First-principles data

Calculations on LaIrGe3 (I4mm) (r2SCAN structure) with DFT-r2SCAN yield a ρλ along the a axis at constant λ of 25.1 ×10⁻¹⁶ Ω m², a ρ₀λ product along c (constant mean free path approximation) of 17.4 ×10⁻¹⁶ Ω m² and a constant-mean-free-path ρλ (harmonic mean over the three principal axes) of 21.9 ×10⁻¹⁶ Ω m². Calculations on Pt2Si (I4/mmm) with TASK (remark: not checked against measurements) yield a ρλ along the a axis at constant λ of 16.5 ×10⁻¹⁶ Ω m², a ρ₀λ product along c (constant mean free path approximation) of 6.41 ×10⁻¹⁶ Ω m² and a directionally averaged resistivity–mean free path product, constant-λ approximation of 10.8 ×10⁻¹⁶ Ω m². With DFT-HSE06, we obtain for Ga5Zr3 (No. 63) (r2SCAN-optimized geometry with lattice parameters b < a < c) a ρλ along the a axis at constant λ of 25.5 ×10⁻¹⁶ Ω m², a ρ₀λ product along b (constant mean free path approximation) of 25.3 ×10⁻¹⁶ Ω m², a ρ₀λ product along c (constant mean free path approximation) of 20.5 ×10⁻¹⁶ Ω m² and a constant-mean-free-path ρλ (harmonic mean over the three principal axes) of 23.5 ×10⁻¹⁶ Ω m². Calculations on AlSiY (No. 63) (r²SCAN geometry, a < c < b setting) with LAK yield a ρλ along the a axis at constant λ of 13.2 ×10⁻¹⁶ Ω m², a ρ₀λ product along b (constant mean free path approximation) of 34.8 ×10⁻¹⁶ Ω m², a ρ₀λ product along c (constant mean free path approximation) of 20.4 ×10⁻¹⁶ Ω m² and a constant-mean-free-path ρλ (harmonic mean over the three principal axes) of 19.5 ×10⁻¹⁶ Ω m². Calculations on rock-salt NbC (Fm-3m) (r2SCAN structure) with DFT-PBEsol yield a ρ₀λ product (constant mean free path approximation) of 7.18 ×10⁻¹⁶ Ω m². With DFT-HSE06, we obtain for Ge4Y5 (No. 64) (crystal structure from r²SCAN, cell edges b, c, a in order of increasing length) a ρλ along the a axis at constant λ of 372 ×10⁻¹⁶ Ω m², a ρ₀λ product along b (constant mean free path approximation) of 25.2 ×10⁻¹⁶ Ω m², a ρ₀λ product along c (constant mean free path approximation) of 24.0 ×10⁻¹⁶ Ω m² and a constant-mean-free-path ρλ (harmonic mean over the three principal axes) of 35.7 ×10⁻¹⁶ Ω m². With r2SCAN with spin–orbit coupling, we obtain for Ba3Pb5 (No. 63) (r2SCAN-optimized geometry with lattice parameters b < a < c) a ρλ along the a axis at constant λ of 61.6 ×10⁻¹⁶ Ω m², a ρ₀λ product along b (constant mean free path approximation) of 44.1 ×10⁻¹⁶ Ω m², a ρ₀λ product along c (constant mean free path approximation) of 57.0 ×10⁻¹⁶ Ω m² and a constant-mean-free-path ρλ (harmonic mean over the three principal axes) of 53.2 ×10⁻¹⁶ Ω m². With r2SCAN with spin–orbit coupling, we obtain for Ba3Li4Sn8 (No. 12) (crystal structure from r²SCAN, cell edges b, c, a in order of increasing length) a constant-mean-free-path ρλ (harmonic mean over the three principal axes) of 86.3 ×10⁻¹⁶ Ω m². Calculations on Cu2P2Zr (No. 164) (r2SCAN-relaxed structure) with r2SCAN with spin–orbit coupling yield a ρλ along the a axis at constant λ of 51.6 ×10⁻¹⁶ Ω m², a ρ₀λ product along c (constant mean free path approximation) of 31.5 ×10⁻¹⁶ Ω m² and a constant-mean-free-path ρλ (harmonic mean over the three principal axes) of 42.6 ×10⁻¹⁶ Ω m². Calculations on Au2InGa2 (P63/mmc) (r2SCAN structure) with DFT-PBEsol yield a ρλ along the a axis at constant λ of 10.3 ×10⁻¹⁶ Ω m², a ρ₀λ product along c (constant mean free path approximation) of 18.6 ×10⁻¹⁶ Ω m² and a constant-mean-free-path ρλ (harmonic mean over the three principal axes) of 12.1 ×10⁻¹⁶ Ω m². With LAK, we obtain for AuCuSn (No. 139) (r2SCAN-relaxed structure) a ρλ along the a axis at constant λ of 9.46 ×10⁻¹⁶ Ω m², a ρ₀λ product along c (constant mean free path approximation) of 16.8 ×10⁻¹⁶ Ω m² and a constant-mean-free-path ρλ (harmonic mean over the three principal axes) of 11.1 ×10⁻¹⁶ Ω m². Calculations on TiPtSi (Pnma) (r2SCAN structure, axes b < a < c) with DFT-HSE06 yield a ρλ along the a axis at constant λ of 209 ×10⁻¹⁶ Ω m², a ρ₀λ product along b (constant mean free path approximation) of 104 ×10⁻¹⁶ Ω m², a ρ₀λ product along c (constant mean free path approximation) of 136 ×10⁻¹⁶ Ω m² and a constant-mean-free-path ρλ (harmonic mean over the three principal axes) of 138 ×10⁻¹⁶ Ω m². Calculations on InLu2Ni2 (No. 127) (r2SCAN-relaxed structure) with r2SCAN with spin–orbit coupling yield a ρλ along the a axis at constant λ of 19.6 ×10⁻¹⁶ Ω m², a ρ₀λ product along c (constant mean free path approximation) of 12.6 ×10⁻¹⁶ Ω m² and a constant-mean-free-path ρλ (harmonic mean over the three principal axes) of 16.6 ×10⁻¹⁶ Ω m². With r2SCAN with spin–orbit coupling, we obtain for MAX-phase CGaV2 (remark: not checked against measurements) a ρλ along the a axis at constant λ of 9.91 ×10⁻¹⁶ Ω m², a ρ₀λ product along c (constant mean free path approximation) of 19.7 ×10⁻¹⁶ Ω m² and a directionally averaged resistivity–mean free path product, constant-λ approximation of 11.9 ×10⁻¹⁶ Ω m². With DFT-r2SCAN, we obtain for Ge5Ru3Y2 (No. 72) (r2SCAN-optimized geometry with lattice parameters c < a < b) a ρλ along the a axis at constant λ of 87.7 ×10⁻¹⁶ Ω m², a ρ₀λ product along b (constant mean free path approximation) of 219 ×10⁻¹⁶ Ω m², a ρ₀λ product along c (constant mean free path approximation) of 52.5 ×10⁻¹⁶ Ω m² and a constant-mean-free-path ρλ (harmonic mean over the three principal axes) of 85.7 ×10⁻¹⁶ Ω m². With LAK, we obtain for Sr3Sn5 (Cmcm) (r2SCAN structure, axes b < a < c) a ρλ along the a axis at constant λ of 47.1 ×10⁻¹⁶ Ω m², a ρ₀λ product along b (constant mean free path approximation) of 28.4 ×10⁻¹⁶ Ω m², a ρ₀λ product along c (constant mean free path approximation) of 27.6 ×10⁻¹⁶ Ω m² and a constant-mean-free-path ρλ (harmonic mean over the three principal axes) of 32.4 ×10⁻¹⁶ Ω m².